Simulation summary

a-Ga-Zn-O (cation ratio Ga:Zn = 5:1), O atom (bonded to 2 Ga and 1 Zn; 3.82 Å from the defect) at interstitial H (charge +1; as a hydroxyl; nearest metals Ga at 2.5 Å, Ga at 2.5 Å, Ga at 2.8 Å, Zn at 3.1 Å and Zn at 3.3 Å) by HSE06 on r²SCAN geometries (remark: such values missed their lab check; a learned potential made the glass) → ¹⁷O quadrupolar coupling constant C_Q 3.82 MHz
amorphous multicomponent oxide with In, Ga and Zn cations in a mole ratio of 2:3:1, O atom (bonded to 3 In at 2.02 to 2.18 Å), defect-free, quenched sample 4 by r²SCAN with semicore states (remark: such values missed their lab check; a learned potential made the glass) → ¹⁷O quadrupolar coupling constant C_Q 5.94 MHz
a-Ga-Zn-O (cation ratio Ga:Zn = 1:1), O atom (bonded to 3 Ga at 1.86 to 1.90 Å) (the higher in coupling of 2 such), defect-free, quenched sample 3 by r²SCAN with semicore states (remark: such values missed their lab check; a learned potential made the glass) → ¹⁷O quadrupolar coupling constant C_Q 6.33 MHz
amorphous multicomponent oxide with In, Ga and Zn cations in a mole ratio of 1:2:1, O atom (bonded to 1 In, 1 Ga and 1 Zn; 3.55 Å from the defect) at an O vacancy (charge +2; the missing O was bonded to 1 In, 1 Ga and 2 Zn; nearest metals Ga at 2.5 Å, In at 2.6 Å, Zn at 2.6 Å, Zn at 3.4 Å and Ga at 3.5 Å) by LAK on r²SCAN geometries (remark: such values missed their lab check; a learned potential made the glass) → ¹⁷O quadrupolar coupling constant C_Q 4.81 MHz
amorphous multicomponent oxide with In, Ga and Zn cations in a mole ratio of 3:1:1, O atom (of a hydroxyl; neighbours Ga at 1.93 Å (which has 5 O), Ga at 2.11 Å (6 O), In at 2.62 Å (6 O); H at 0.982 Å; 0.98 Å from the defect) at interstitial H (charge +1; as a hydroxyl; nearest metals Ga at 2.4 Å, In at 2.6 Å, Ga at 2.6 Å, In at 2.9 Å and In at 2.9 Å) by r2SCAN meta-GGA (remark: such values missed their lab check; a learned potential made the glass) → ¹⁷O quadrupolar coupling constant C_Q -4.55 MHz, electric-field-gradient (EFG) asymmetry η 0.88
a-Ga-Zn-O (cation ratio Ga:Zn = 2:1), O atom (bonded to 2 Ga and 2 Zn; 3.93 Å from the defect) at interstitial H (charge +1; as a hydroxyl; nearest metals Zn at 2.4 Å, Zn at 2.5 Å, Ga at 2.6 Å, Zn at 2.7 Å and Ga at 3.0 Å) by r2SCAN meta-GGA (remark: such values missed their lab check; a learned potential made the glass; includes a lasting rearrangement of the glass) → ¹⁷O quadrupolar coupling constant C_Q -2.69 MHz, electric-field-gradient (EFG) asymmetry η 0.27
a-In-Zn-O (cation ratio In:Zn = 5:1), O atom (bonded to 3 In at 2.06 to 2.18 Å), defect-free, quenched sample 3 by r²SCAN with semicore states (remark: such values missed their lab check; a learned potential made the glass) → ¹⁷O quadrupolar coupling constant C_Q 5.22 MHz
amorphous multicomponent oxide with In, Ga and Zn cations in a mole ratio of 10:1:1, O atom (bonded to 3 In and 1 Zn; 3.69 Å from the defect) at an O vacancy with one H 3.6 Å away (charge -1; as H on metal; the missing O was bonded to 3 In and 1 Zn; the metals nearest to the vacant site are In at 1.7 Å, In at 2.0 Å, In at 2.3 Å, In at 3.5 Å and In at 3.9 Å) by HSE06 on r²SCAN geometries (remark: such values missed their lab check; a learned potential made the glass; it may ionize in a larger cell; metals trap two of the electrons, and in HSE06 such forms are almost never as stable as charge +1) → ¹⁷O quadrupolar coupling constant C_Q 1.47 MHz